Relaxed structures from a DFT study of an ordered monolayer of the carboxylic acid C19H38O2 (R-COOH → RCOO* + ½ H2, R = octadecyl) on bare Al(111)

They can include metastable forms, forms that only their symmetry keeps from distorting, and reference structures, such as a clean host or a free molecule. Many lattices were held, and may come from another functional. Learned potentials proposed many of the starting structures, and made any amorphous part.

A slab (12 Al, 19 C, 37 H and 2 O atoms), relaxed in rev-vdW-DF2 with the first 6 atoms held:
70
Lattice="-4.2304 -2.4424 0 0 -4.8848 0 0 0 54" pbc="T T F"
Al -2.82 -3.257 1
Al 0 -3.257 1
Al -1.41 -0.814 1
Al -1.41 -4.071 3.303
Al -2.82 -1.628 3.303
Al 0 -1.628 3.303
Al -2.789 -4.872 5.692
Al -1.443 -2.434 5.694
Al -4.227 -2.496 5.762
Al -4.228 -5.668 7.911
Al -1.424 -5.686 8.198
Al -2.806 -3.24 8.266
O -1.154 -0.745 10.093
O -3.123 -3.178 10.183
C -0.046 -0.664 10.731
H -3.189 -5.972 12.181
C -0.143 -0.45 12.22
H -1.144 -4.918 12.411
H -0.123 -1.446 12.707
H -2.314 -2.494 12.78
C -3.295 -1.987 12.815
C -3.657 -6.473 14.248
H -0.42 -3.541 14.24
H -2.512 -4.639 14.299
C -2.659 -5.54 14.926
H -3.782 -2.5 14.866
H -1.668 -1.146 14.987
C -3.106 -5.108 16.323
H -4.097 -4.619 16.251
H -1.96 -3.274 16.378
H -3.261 -6.004 16.954
C -2.132 -4.161 17.019
H -1.146 -4.654 17.119
H -3.602 -3.211 18.29
C -2.615 -3.704 18.395
H -1.469 -1.871 18.455
H -2.791 -4.59 19.036
C -1.651 -2.753 19.098
H -0.666 -3.248 19.212
H -3.128 -6.676 20.353
H -0.991 -5.347 20.534
C -2.146 -2.29 20.468
H -2.332 -3.173 21.109
C -1.181 -1.344 21.176
H -0.199 -1.844 21.294
H -2.661 -5.264 22.427
C -1.679 -5.763 22.544
H -0.527 -3.933 22.613
H -1.867 -1.76 23.186
C -0.714 -4.817 23.254
H -3.963 -2.873 23.37
H -2.197 -3.859 24.506
C -1.214 -4.357 24.622
H -0.066 -2.523 24.705
H -1.4 -5.241 25.261
C -0.253 -3.412 25.339
H -3.5 -6.352 25.455
H -1.741 -2.464 26.591
C -0.76 -2.964 26.709
H -3.841 -3.576 26.828
H -0.954 -3.856 27.335
C -4.036 -4.472 27.448
H -3.055 -4.972 27.569
H -1.302 -1.09 28.689
C -0.328 -1.598 28.819
H -3.384 -2.211 28.993
H -0.535 -2.497 29.426
C -3.599 -3.123 29.572
H -2.637 -3.626 29.763
H -4.014 -2.815 30.545

A slab (12 Al, 19 C, 37 H and 2 O atoms), relaxed in rev-vdW-DF2 with the first 6 atoms held:
70
Lattice="-4.2304 -2.4424 0 0 -4.8848 0 0 0 54" pbc="T T F"
Al -2.82 -3.257 1
Al 0 -3.257 1
Al -1.41 -0.814 1
Al -1.41 -4.071 3.303
Al -2.82 -1.628 3.303
Al 0 -1.628 3.303
Al -2.815 -4.914 5.698
Al -0.028 -4.862 5.693
Al -1.368 -2.409 5.764
Al -2.855 -3.269 7.912
Al -0.033 -3.287 8.194
Al -1.458 -5.702 8.257
O -0.132 -3.025 10.088
O -1.245 -1.056 10.172
C -0.598 -2.014 10.722
H -3.617 -2.481 12.158
C -0.343 -1.975 12.206
H -3.701 -5.064 12.391
H -1.202 -2.464 12.707
H -1.045 -4.88 12.753
C -0.11 -0.583 12.793
H -2.897 -3.744 14.227
C -3.82 -3.13 14.228
H -2.805 -6.105 14.279
H -0.317 -1.25 14.845
C -3.517 -6.68 14.902
H -0.208 -3.626 14.951
H -2.014 -2.571 16.249
C -2.934 -1.957 16.306
H -1.921 -4.933 16.354
H -3.64 -2.535 16.934
C -2.61 -5.518 16.993
H -3.533 -4.911 17.075
H -1.069 -1.416 18.294
C -1.989 -5.689 18.379
H -0.967 -3.782 18.423
H -2.676 -6.272 19.021
C -1.65 -4.37 19.068
H -2.569 -3.759 19.165
H -0.093 -0.277 20.344
C -1.014 -4.553 20.445
H -4.225 -5.088 20.505
H -1.694 -5.146 21.087
C -0.674 -3.24 21.145
H -1.594 -2.633 21.251
H -3.345 -6.487 22.411
C -0.035 -3.437 22.519
H -3.248 -3.971 22.593
C -3.924 -4.573 23.231
H -0.713 -4.036 23.157
H -0.614 -1.524 23.346
H -2.365 -5.396 24.484
C -3.281 -4.784 24.6
H -2.247 -2.884 24.692
H -3.961 -5.383 25.236
C -2.93 -3.486 25.323
H -3.846 -2.874 25.44
H -1.375 -4.319 26.574
C -2.294 -3.714 26.694
H -1.269 -1.811 26.829
H -2.976 -4.327 27.314
C -1.957 -2.427 27.442
H -2.876 -1.82 27.557
H -0.404 -3.254 28.694
C -1.336 -2.672 28.817
H -0.352 -0.736 29.018
H -2.014 -3.309 29.412
C -1.04 -1.386 29.583
H -1.963 -5.695 29.761
H -0.58 -1.592 30.563

A slab (12 Al, 19 C, 37 H and 2 O atoms), relaxed in rev-vdW-DF2 with the first 6 atoms held:
70
Lattice="-4.2304 -2.4424 0 0 -4.8848 0 0 0 54" pbc="T T F"
Al -2.82 -3.257 1
Al 0 -3.257 1
Al -1.41 -0.814 1
Al -1.41 -4.071 3.303
Al -2.82 -1.628 3.303
Al 0 -1.628 3.303
Al -2.788 -4.861 5.694
Al -0.002 -0.029 5.692
Al -1.449 -2.41 5.758
Al -4.2 -5.711 7.905
Al -2.805 -3.278 8.189
Al -1.379 -0.812 8.249
O -2.644 -3.054 10.085
O -1.509 -1.096 10.168
C -2.06 -2.109 10.723
H -4.228 -7.079 12.211
C -2.066 -2.221 12.223
H -1.907 -3.285 12.463
H -1.234 -1.634 12.644
C -3.409 -6.657 12.823
H -3.495 -5.556 12.75
H -1.476 -4.607 14.334
H -3.462 -3.34 14.3
C -3.546 -2.235 14.274
H -2.692 -1.858 14.869
C -0.621 -4.27 14.952
H -0.693 -3.165 14.991
H -0.695 -1.066 16.309
H -2.925 -4.767 16.418
C -0.765 -4.846 16.361
H -4.139 -6.964 16.982
C -2.07 -4.462 17.053
H -2.134 -3.359 17.133
C -2.227 -5.083 18.441
H -2.164 -1.301 18.358
H -0.157 -2.556 18.491
H -1.373 -4.782 19.078
C -3.534 -4.708 19.135
H -3.595 -3.607 19.232
H -3.637 -6.452 20.411
C -3.697 -5.351 20.511
H -1.628 -2.824 20.563
H -2.844 -5.062 21.155
C -0.774 -2.538 21.208
H -0.834 -1.437 21.312
H -0.876 -4.288 22.477
C -0.935 -3.186 22.582
H -3.097 -3.103 22.645
H -0.08 -2.901 23.225
C -2.239 -2.818 23.285
H -2.298 -1.717 23.393
H -2.331 -4.571 24.551
C -2.39 -3.47 24.659
H -0.32 -0.95 24.744
H -1.529 -3.187 25.295
C -3.687 -3.104 25.375
H -3.748 -6.887 25.479
H -3.765 -4.853 26.646
C -3.822 -3.751 26.752
H -1.751 -1.229 26.866
H -2.953 -3.467 27.376
C -0.879 -0.94 27.484
H -0.938 -4.723 27.587
H -0.954 -2.685 28.754
C -0.998 -1.586 28.865
H -3.169 -6.359 29.031
H -0.117 -1.309 29.471
C -2.272 -6.082 29.608
H -2.314 -4.993 29.779
H -2.337 -1.692 30.59

A slab (28 Al, 38 C, 74 H and 4 O atoms), relaxed in rev-vdW-DF2 with the first 14 atoms held:
144
Lattice="-9.8709 -2.4424 0 0 -4.8848 0 0 0 54" pbc="T T F"
Al -7.051 -5.699 1
Al -4.23 -5.699 1
Al -8.461 -3.257 1
Al -5.641 -3.257 1
Al -2.82 -3.257 1
Al 0 -3.257 1
Al -1.41 -0.814 1
Al -8.461 -6.513 3.303
Al -7.051 -4.071 3.303
Al -4.23 -4.071 3.303
Al -1.41 -4.071 3.303
Al -5.641 -1.628 3.303
Al -2.82 -1.628 3.303
Al 0 -1.628 3.303
Al -9.845 -7.314 5.619
Al -8.505 -4.868 5.595
Al -5.644 -4.87 5.597
Al -2.819 -4.877 5.621
Al -7.046 -2.48 5.648
Al -4.227 -2.467 5.63
Al -1.428 -2.495 5.675
Al -7.096 -5.677 7.812
Al -4.216 -5.691 7.926
Al -1.383 -0.785 7.869
Al -5.604 -3.298 8.123
Al -8.465 -3.255 8.152
Al -2.828 -3.269 8.314
Al -0.025 -3.241 8.286
O -5.893 -3.182 10.005
O -8.154 -3.124 10.055
O -2.549 -3.15 10.222
O -0.286 -3.15 10.219
C -7.007 -2.969 10.6
C -1.414 -3.057 10.814
H -5.828 -5.554 11.521
C -6.947 -2.461 12.011
H -4.826 -2.029 12.018
H -7.911 -1.976 12.232
C -5.773 -1.507 12.242
H -0.263 -0.99 12.179
C -1.427 -2.809 12.308
H -9.19 -4.848 12.619
H -2.412 -2.381 12.562
H -6.865 -3.334 12.688
H -1.38 -3.796 12.81
C -0.289 -1.906 12.799
H -4.634 -4.06 13.271
C -5.775 -5.862 13.67
H -3.659 -5.429 13.808
H -6.737 -5.346 13.872
C -4.624 -4.911 13.98
H -9.165 -7.024 14.123
C -0.427 -1.532 14.28
H -5.745 -1.827 14.379
H -1.409 -1.045 14.446
H -8.205 -3.536 14.616
C -9.185 -3.041 14.765
H -0.441 -2.451 14.899
H -3.544 -2.584 15.107
C -4.684 -4.4 15.417
H -2.576 -3.962 15.641
H -5.654 -3.888 15.58
C -3.549 -3.453 15.794
H -8.159 -5.664 15.965
H -4.685 -5.263 16.111
C -9.298 -2.602 16.226
H -0.402 -4.543 16.39
H -7.192 -2.163 16.482
C -8.166 -6.542 16.642
H -9.303 -3.491 16.886
H -2.51 -1.146 16.957
C -3.65 -2.965 17.236
H -4.627 -2.46 17.382
H -1.549 -2.523 17.504
C -2.526 -2.017 17.642
H -7.103 -4.243 17.79
H -3.662 -3.837 17.919
C -8.247 -6.058 18.09
H -6.137 -5.624 18.317
H -9.217 -5.548 18.255
C -7.108 -5.112 18.477
H -1.501 -4.595 18.813
H -8.25 -2.046 18.772
C -2.644 -1.528 19.084
H -3.621 -1.021 19.219
H -0.544 -1.091 19.356
C -1.519 -0.583 19.495
H -6.043 -2.801 19.622
H -2.664 -2.399 19.768
C -7.186 -4.618 19.922
H -8.157 -4.108 20.082
H -5.077 -4.179 20.156
C -6.049 -3.669 20.309
H -7.189 -5.486 20.608
H -0.488 -3.164 20.664
C -1.634 -4.981 20.938
H -2.608 -4.472 21.076
H -9.402 -6.989 21.202
C -0.505 -4.037 21.346
H -4.994 -1.356 21.472
H -1.652 -0.968 21.621
C -6.139 -3.175 21.754
H -7.112 -2.665 21.906
H -4.032 -2.737 22.004
C -5.006 -2.229 22.153
H -6.15 -4.045 22.439
H -9.335 -4.178 22.517
C -0.611 -3.552 22.79
H -1.586 -3.043 22.935
H -8.378 -5.561 23.054
C -9.352 -5.051 23.198
H -3.954 -4.812 23.337
H -0.627 -4.424 23.472
C -5.106 -1.744 23.6
H -6.078 -6.118 23.749
H -3 -1.316 23.865
C -3.972 -5.689 24.013
H -5.122 -2.619 24.279
H -8.306 -2.753 24.392
C -9.463 -4.568 24.643
H -0.563 -1.612 24.782
H -7.358 -4.145 24.921
C -8.33 -3.633 25.065
H -2.915 -3.4 25.213
H -9.49 -5.443 25.321
C -4.076 -5.212 25.462
H -5.045 -4.696 25.609
H -1.969 -4.796 25.732
C -2.939 -4.281 25.883
H -4.1 -1.205 26.137
H -7.248 -6.231 26.28
C -8.441 -3.16 26.515
H -9.409 -2.642 26.652
H -6.325 -2.753 26.847
C -7.296 -2.236 26.929
H -1.838 -2.006 27.1
H -8.472 -4.04 27.185
C -3.04 -3.813 27.335
H -4.004 -3.291 27.481
H -0.92 -3.415 27.67
C -1.89 -2.896 27.749
H -3.071 -4.696 28
H -7.404 -1.89 27.969
H -1.999 -2.549 28.789

A slab (28 Al, 38 C, 74 H and 4 O atoms), relaxed in rev-vdW-DF2 with the first 14 atoms held:
144
Lattice="-5.6405 -4.8848 0 1.4101 -7.3272 0 0 0 54" pbc="T T F"
Al -4.23 -10.584 1
Al -2.82 -8.141 1
Al 0 -8.141 1
Al -4.23 -5.699 1
Al -1.41 -5.699 1
Al -2.82 -3.257 1
Al 0 -3.257 1
Al -4.23 -8.956 3.303
Al -1.41 -8.956 3.303
Al -2.82 -6.513 3.303
Al 0 -6.513 3.303
Al -4.23 -4.071 3.303
Al -1.41 -4.071 3.303
Al 0 -1.628 3.303
Al -2.833 -9.821 5.64
Al -1.401 -7.331 5.61
Al -5.627 -4.88 5.623
Al -2.842 -4.894 5.636
Al -1.433 -2.49 5.626
Al -4.28 -7.326 5.66
Al 0.027 -4.891 5.658
Al -2.804 -8.175 7.84
Al -0.005 -8.13 7.892
Al -1.384 -5.711 7.958
Al -4.224 -5.716 8.08
Al -0.033 -3.299 8.14
Al -2.816 -3.268 8.214
Al -4.222 -10.603 8.398
O -4.294 -6.028 9.98
O 0.188 -3.081 10.041
O -2.995 -3.229 10.13
O -3.839 -10.575 10.312
C -4.743 -7.06 10.593
C -2.661 -10.604 10.82
H -2.27 -7.762 11.6
H -2.553 -6.032 11.757
C -4.333 -7.228 12.027
C -2.825 -7.009 12.193
C -2.521 -10.701 12.327
H -1.824 -3.851 12.338
H -4.648 -8.227 12.366
H -2.17 -2.141 12.501
H -4.884 -6.486 12.636
H -4.293 -4.382 12.61
H -3.244 -10 12.784
C -2.506 -3.139 12.837
H -0.293 -7.436 13.326
H -0.715 -5.73 13.462
C -2.405 -7.065 13.655
C -0.935 -6.729 13.886
H -2.626 -8.066 14.075
H -3.032 -6.36 14.237
H -0.227 -3.641 14.308
C -2.351 -3.244 14.359
H -0.639 -1.932 14.435
H -2.637 -4.258 14.698
C -0.918 -2.936 14.809
H -1.643 -9.878 14.861
H -4.094 -11.996 15.164
H -4.537 -10.289 15.281
C -0.582 -6.758 15.369
C 0.867 -6.407 15.686
H -0.812 -7.761 15.779
H -1.251 -6.061 15.912
H -4.171 -8.219 16.147
H -4.612 -6.516 16.264
C -0.662 -2.982 16.317
C -4.851 -7.519 16.67
H -0.907 -3.988 16.71
H -1.345 -2.282 16.835
H -3.769 -4.327 17.048
H -2.816 -9.953 17.169
C 1.148 -6.435 17.187
C -3.058 -10.962 17.558
H 0.907 -7.441 17.582
H 0.452 -5.742 17.699
H -2.402 -7.868 17.958
H -2.858 -6.168 18.083
C -4.535 -7.538 18.168
C -3.082 -7.174 18.49
H -4.76 -8.542 18.578
H -5.214 -6.84 18.697
H -2.082 -4.005 18.932
C -4.215 -3.673 19.063
H -2.541 -2.306 19.054
C -2.781 -3.314 19.443
H -4.458 -4.681 19.45
H -3.506 -10.309 19.57
H -0.625 -7.521 19.79
H -1.085 -5.822 19.92
C -2.76 -7.197 19.987
C -1.31 -6.831 20.319
H -2.984 -8.202 20.394
H -3.442 -6.505 20.519
H -0.388 -3.682 20.789
C -2.52 -3.352 20.946
H -0.846 -1.983 20.916
H -2.759 -4.36 21.336
C -1.081 -2.992 21.309
H -1.806 -9.987 21.459
H 1.131 -7.182 21.647
C -1.006 -6.863 21.82
H 0.667 -5.485 21.78
H -1.233 -7.871 22.217
C 0.438 -6.495 22.172
H -1.696 -6.175 22.347
H -4.306 -8.227 22.641
H -4.777 -6.531 22.77
C -0.801 -3.027 22.809
C -5.003 -7.542 23.164
H -1.029 -4.037 23.202
H -1.498 -2.342 23.33
H -4.185 -4.399 23.52
H -3.25 -10.032 23.651
C 0.726 -6.534 23.675
C -3.476 -11.044 24.04
H 0.501 -7.546 24.063
H 0.026 -5.854 24.198
H -2.583 -7.888 24.499
H -3.056 -6.194 24.631
C -4.72 -7.578 24.663
C -3.282 -7.205 25.022
H 0.696 -3.704 25.054
H 0.223 -2.01 25.185
H -2.466 -4.07 25.396
C -3.194 -11.081 25.544
H -1.525 -9.701 25.504
H -4.829 -4.765 25.934
C -3.166 -3.379 25.907
H -3.894 -10.398 26.065
H -0.847 -7.559 26.38
C -3.001 -7.244 26.524
H -1.319 -5.855 26.521
H -3.23 -8.254 26.909
C -1.559 -6.873 26.869
H -3.699 -6.56 27.043
H -0.728 -3.743 27.295
C -2.884 -3.397 27.411
H -1.18 -2.029 27.4
H -3.123 -4.398 27.813
C -1.438 -3.039 27.759
H -2.161 -10.023 27.918
H -1.372 -6.911 27.954
H -1.267 -3.061 28.847

A slab (28 Al, 38 C, 74 H and 4 O atoms), relaxed in rev-vdW-DF2 with the first 14 atoms held:
144
Lattice="-9.8709 -2.4424 0 0 -4.8848 0 0 0 54" pbc="T T F"
Al -7.051 -5.699 1
Al -4.23 -5.699 1
Al -8.461 -3.257 1
Al -5.641 -3.257 1
Al -2.82 -3.257 1
Al 0 -3.257 1
Al -1.41 -0.814 1
Al -8.461 -6.513 3.303
Al -7.051 -4.071 3.303
Al -4.23 -4.071 3.303
Al -1.41 -4.071 3.303
Al -5.641 -1.628 3.303
Al -2.82 -1.628 3.303
Al 0 -1.628 3.303
Al -9.835 -7.303 5.62
Al -5.668 -4.866 5.602
Al -2.82 -4.855 5.587
Al -7.055 -2.478 5.636
Al -4.24 -2.475 5.613
Al -1.417 -2.459 5.609
Al -8.511 -4.857 5.692
Al -4.233 -5.71 7.801
Al -7.049 -5.741 7.917
Al -1.403 -0.785 7.857
Al -2.808 -3.222 8.146
Al -5.646 -3.264 8.208
Al -0.008 -3.275 8.176
Al -8.431 -3.27 8.297
O -3.056 -3.396 10.048
O -9.795 -5.477 10.075
O -5.313 -3.504 10.106
O -8.64 -3.54 10.203
C -4.157 -3.79 10.578
C -9.268 -4.521 10.74
H -5.863 -5.837 11.425
H -3.352 -5.511 11.445
C -4.05 -4.709 11.763
C -9.358 -4.58 12.246
H -0.737 -3.888 12.185
C -5.364 -5.304 12.256
H -8.409 -5.046 12.583
H -6.047 -4.49 12.559
H -3.521 -4.175 12.571
H -9.348 -3.548 12.637
H -1.614 -2.405 12.552
C -0.675 -2.951 12.766
H -4.467 -2.2 13.086
H -6.979 -2.475 13.232
C -5.123 -1.374 13.423
C -6.401 -1.955 14.022
H -1.785 -5.059 14.08
H -4.559 -5.736 14.219
C -0.579 -3.276 14.258
H -7.043 -6.012 14.38
H -9.488 -6.233 14.454
H -2.687 -3.632 14.613
C -1.725 -4.169 14.738
H -5.508 -3.757 14.822
H -0.555 -2.344 14.856
H -8.012 -3.966 15.113
C -6.121 -2.909 15.183
C -7.38 -3.447 15.86
H -5.5 -2.388 15.937
H -2.776 -1.546 15.925
C -1.598 -4.635 16.187
H -7.987 -2.597 16.231
H -0.63 -0.272 16.32
H -3.704 -5.039 16.501
H -6.481 -5.251 16.648
C -2.734 -0.68 16.616
H -1.565 -3.756 16.86
H -8.977 -5.428 16.988
C -7.076 -4.394 17.02
C -8.329 -4.912 17.723
H -6.431 -3.875 17.755
H -3.774 -2.989 17.771
H -8.921 -4.053 18.096
C -2.603 -1.189 18.05
H -1.633 -1.713 18.166
H -4.707 -1.605 18.358
H -7.437 -6.72 18.513
C -3.735 -2.128 18.468
H -2.566 -5.212 18.745
C -8.026 -5.858 18.884
H -0.06 -4.441 18.852
C -9.282 -6.369 19.588
H -7.376 -5.342 19.618
H -4.763 -4.448 19.634
C -3.597 -2.643 19.9
H -2.624 -3.164 20.009
H 0 -3.063 19.957
H -5.697 -3.063 20.216
C -4.724 -3.583 20.326
H -8.4 -3.294 20.383
H -3.556 -1.781 20.596
H -1.025 -1.009 20.713
C -8.988 -2.429 20.751
H -8.34 -6.8 21.488
H -5.745 -5.896 21.508
C -0.378 -0.494 21.45
H -0.966 -4.513 21.815
C -4.58 -4.088 21.762
H -3.606 -4.606 21.872
H -6.679 -4.509 22.085
C -5.705 -5.027 22.195
H -9.378 -4.748 22.253
H -4.541 -3.222 22.451
H -2.004 -2.448 22.594
C -0.089 -1.436 22.618
C -1.351 -1.933 23.325
H -9.308 -3.365 23.35
H -6.725 -2.447 23.392
C -5.556 -5.525 23.632
H -4.583 -1.159 23.741
H -1.932 -1.062 23.689
H -7.654 -5.941 23.964
C -6.681 -6.46 24.074
H -0.491 -3.75 24.126
H -5.513 -4.655 24.317
H -2.986 -3.857 24.503
C -1.058 -2.872 24.495
C -2.315 -3.348 25.223
H -0.388 -2.361 25.214
H -7.711 -3.869 25.295
C -6.531 -2.066 25.514
H -5.563 -2.594 25.623
H -2.878 -2.47 25.594
H -8.634 -2.462 25.84
H -1.465 -5.169 26.019
C -7.665 -2.986 25.964
H -6.478 -6.078 26.193
H -3.973 -5.271 26.427
C -2.022 -4.29 26.393
C -3.287 -4.75 27.117
H -1.348 -3.783 27.108
H -8.741 -5.262 27.22
C -7.53 -3.457 27.413
H -6.567 -3.989 27.533
H -3.834 -3.891 27.54
H -9.647 -3.836 27.778
H -3.056 -5.441 27.943
C -8.68 -4.362 27.854
H -7.474 -2.574 28.076
H -8.561 -4.694 28.897

A slab (16 Al, 19 C, 37 H and 2 O atoms), relaxed in rev-vdW-DF2 with the first 8 atoms held:
74
Lattice="-5.6405 0 0 0 -4.8848 0 0 0 54" pbc="T T F"
Al -2.82 -3.257 1
Al 0 -3.257 1
Al -4.23 -0.814 1
Al -1.41 -0.814 1
Al -4.23 -4.071 3.303
Al -1.41 -4.071 3.303
Al -2.82 -1.628 3.303
Al 0 -1.628 3.303
Al -4.228 -2.413 5.637
Al -1.417 -2.411 5.637
Al -2.823 -0.013 5.671
Al -0.005 -0.033 5.708
Al -0.004 -3.204 7.847
Al -2.817 -3.223 7.931
Al -4.211 -0.813 8.184
Al -1.427 -0.804 8.243
O -4.492 -0.655 10.079
O -1.112 -0.613 10.138
C -5.602 -0.395 10.662
H -3.831 -3.407 11.527
C -5.553 -4.615 12.013
H -0.691 -3.828 12.001
C -4.183 -4.038 12.366
H -3.446 -4.856 12.452
H -0.252 -0.463 12.771
H -2.428 -2.085 13.175
H -4.931 -2.374 13.526
C -4.214 -3.209 13.647
C -2.846 -2.648 14.034
H -2.146 -3.486 14.221
H -4.608 -3.82 14.484
H -1.038 -0.7 14.874
H -3.555 -0.878 15.058
C -2.895 -1.742 15.264
C -1.523 -1.238 15.712
H -0.868 -2.103 15.935
H -3.372 -2.289 16.102
H -5.344 -4.195 16.554
H -2.223 -4.328 16.7
C -1.582 -0.317 16.93
C -0.207 -4.719 17.391
H -5.209 -0.709 17.625
H -2.083 -0.846 17.765
H -4.014 -2.798 18.225
H -0.893 -2.911 18.368
C -0.26 -3.79 18.603
C -4.522 -3.316 19.064
H -3.89 -4.195 19.298
H -0.768 -4.309 19.441
H -2.683 -1.393 19.899
H -5.202 -1.507 20.042
C -4.57 -2.386 20.275
C -3.19 -1.914 20.735
H -2.558 -2.795 20.966
H -5.077 -2.904 21.114
H -1.35 -4.881 21.589
H -3.867 -0.108 21.719
C -3.239 -0.99 21.951
C -1.86 -0.525 22.419
H -1.23 -1.408 22.643
H -3.751 -1.512 22.784
H -0.029 -3.485 23.284
H -2.544 -3.616 23.42
C -1.91 -4.496 23.644
C -0.532 -4.026 24.111
H -5.535 -0.022 24.324
H -2.416 -0.142 24.475
H -4.318 -2.109 25.001
H -1.215 -2.246 25.13
C -0.58 -3.125 25.346
C -4.836 -2.664 25.802
H -4.198 -3.524 26.068
H -1.081 -3.667 26.17
H -4.895 -2.004 26.682

A slab (16 Al, 19 C, 37 H and 2 O atoms), relaxed in rev-vdW-DF2 with the first 8 atoms held:
74
Lattice="2.8203 4.8848 0 -2.8203 4.8848 0 0 0 54" pbc="T T F"
Al 0 1.628 1
Al -1.41 4.071 1
Al 1.41 4.071 1
Al 0 6.513 1
Al 0 3.257 3.303
Al -1.41 5.699 3.303
Al 1.41 5.699 3.303
Al 0 8.141 3.303
Al -1.401 2.441 5.643
Al 0.003 4.876 5.648
Al 1.391 2.45 5.673
Al 2.79 4.906 5.719
Al -1.345 4.024 7.938
Al 0.028 6.492 7.93
Al 1.431 4.037 8.28
Al 0.033 1.615 8.367
O 1.633 4.224 10.174
O -0.058 1.3 10.27
C 2.257 5.141 10.816
H -1.369 3.794 11.759
C 2.469 4.913 12.284
H 1.768 4.127 12.598
C -1.725 4.455 12.573
H -1.05 5.332 12.575
H 2.242 5.836 12.844
H 0.279 2.825 13.496
H 0.553 7.665 13.81
C -1.656 3.7 13.902
C -0.243 3.32 14.338
H 0.338 4.238 14.556
H -2.138 4.3 14.699
H -1.089 6.434 15.169
H -0.792 1.477 15.324
C -0.221 2.398 15.557
C -1.634 6.902 16.013
H -1.066 7.82 16.263
H -0.763 2.88 16.394
H 0.343 5.121 16.843
H -2.182 5.032 16.955
C -1.622 5.954 17.211
C -0.218 5.577 17.682
H 0.339 6.498 17.948
H 0.641 1.531 18.049
H 1.758 3.799 18.526
H -0.767 3.698 18.604
C -0.216 4.622 18.874
C 1.185 4.25 19.36
H 1.734 5.172 19.637
H -0.786 5.075 19.708
H 0.335 7.359 20.218
H 0.63 2.364 20.268
C 1.175 3.288 20.548
C -0.248 7.802 21.048
H 0.294 8.725 21.337
H 0.596 3.737 21.378
H -0.805 5.91 21.941
H 1.72 6.028 21.918
C -0.266 6.835 22.231
C 1.127 6.468 22.744
H -1.157 2.508 23.036
H -0.857 7.277 23.057
H 0.573 4.573 23.628
H -2.542 4.708 23.625
C 1.104 5.499 23.926
C 2.495 5.139 24.449
H 0.505 5.937 24.747
H 0.202 1.179 24.755
H -1.157 3.362 25.331
H -0.877 8.123 25.318
C -0.347 9.045 25.624
C -1.77 3.808 26.132
H 1.874 4.594 26.446
H -1.24 4.708 26.487
H 1.013 7.975 26.966

A slab (16 Al, 19 C, 37 H and 2 O atoms), relaxed in rev-vdW-DF2 with the first 8 atoms held:
74
Lattice="-5.6405 0 0 0 -4.8848 0 0 0 54" pbc="T T F"
Al -2.82 -3.257 1
Al 0 -3.257 1
Al -4.23 -0.814 1
Al -1.41 -0.814 1
Al -4.23 -4.071 3.303
Al -1.41 -4.071 3.303
Al -2.82 -1.628 3.303
Al 0 -1.628 3.303
Al -2.85 -4.852 5.644
Al -1.418 -2.452 5.633
Al -5.617 -0.011 5.643
Al -4.193 -2.398 5.728
Al -0.013 -3.308 7.912
Al -1.434 -0.825 7.875
Al -2.826 -3.287 8.144
Al -4.276 -0.835 8.285
O -2.895 -3.047 10.034
O -4.102 -1.144 10.196
C -3.447 -2.115 10.715
H -1.516 -3.347 11.918
C -3.336 -2.228 12.214
H -4.076 -3.002 12.503
C -1.938 -2.668 12.679
H -1.268 -1.787 12.719
H -3.662 -1.283 12.677
H -0.11 -4.443 13.613
H -2.631 -4.261 13.954
C -1.949 -3.39 14.025
C -0.564 -3.877 14.452
H -5.542 -3.006 14.627
H -2.375 -2.738 14.813
H -4.367 -0.903 15.278
H -1.245 -0.75 15.509
C -0.588 -4.763 15.696
C -4.845 -0.37 16.125
H -4.195 -4.384 16.341
H -1.056 -4.209 16.534
H -2.998 -2.284 16.971
H -5.521 -2.172 17.118
C -4.887 -1.292 17.344
C -3.508 -1.763 17.806
H -2.877 -0.883 18.042
H -5.392 -0.767 18.18
H -1.666 -3.673 18.666
H -4.188 -3.573 18.781
C -3.564 -2.69 19.021
C -2.187 -3.156 19.497
H -1.563 -2.273 19.74
H -4.082 -2.172 19.852
H -0.35 -0.184 20.354
H -2.872 -0.084 20.468
C -2.246 -4.086 20.709
C -0.87 -4.553 21.186
H -0.246 -3.67 21.428
H -2.766 -3.57 21.541
H -4.674 -1.583 22.048
H -1.552 -1.481 22.158
C -0.929 -0.597 22.399
C -5.193 -1.061 22.877
H -4.568 -0.177 23.112
H -1.451 -0.081 23.229
H -3.361 -2.978 23.739
H -0.239 -2.863 23.862
C -5.25 -1.982 24.096
C -3.874 -2.452 24.569
H -3.245 -1.571 24.8
H -0.123 -1.459 24.927
H -2.015 -4.372 25.458
H -4.549 -4.253 25.558
C -3.926 -3.369 25.792
C -2.541 -3.822 26.256
H -1.913 -2.957 26.526
H -4.442 -2.844 26.617
H -2.6 -4.483 27.135
